DFT results

LAK on r²SCAN geometries run on amorphous InGaZnO_x (In/Ga/Zn molar ratio 2/1/3), In atom (bonded to 6 O at 2.09 to 2.47 Å), melt-quench model no. 6, without defects (remark: such values missed their lab check, which had only other elements; a learned potential made the glass; the sign means little, as η is near 1) finished: quadrupole coupling C_Q of ¹¹⁵In = 124 MHz
r²SCAN+rVV10 on rescaled r²SCAN geometries run on TiSi2 (#63), argon interstitial (Ar_i), a further low-energy defect structure, host Si dislodged to an off-lattice position by Ar taking its site, 2 Ti and 7 Si around the Ar atom, which lies 0.69 Å from the closest ideal Si site (remark: not checked against measurements; the lowest interstitial has a host atom off its site, which may take a high barrier to reach; the small cell strains the interstitial, raising its energy) finished: relative energy (above r2SCAN's most stable site, which has Ar next to 2 Ti and 7 Si, host Si displaced off the lattice sites; without zero-point energy) = 0.10 eV